Simulation summary

crystal  space group  case  theory  remark  result
Ti4RhCu  Cmmm  -  r²SCAN  -  reflectance (589 nm) 63.10 %; real part of the complex refractive index at 589 nm 3.410; optical extinction coefficient at a wavelength of 589 nm 4.186; real part of the complex refractive index at 193 nm 1.072; optical extinction coefficient at a wavelength of 193 nm 2.353
Al3B2Sb5  I-4m2  -  SCAN  -  CBM effective mass 0.27 m_0
Fe2Co9Pd  P3m1  uniaxially strained by -1% along [0001]  GGA-PBEsol  doubtful  average DOS within approximately ±0.4 eV of the Fermi level 1.128 states/eV per atom; spin polarization ratio near the Fermi energy -37.26 %
Fe2PtNi9  Cmmm  +3% uniaxial strain along [001], other dimensions held  MACE-MPA-0 (machine-learned potential)  -  E_strain 8.640 meV per atom; longitudinal stress in uniaxial tension (+) or compression (−) 7.935 GPa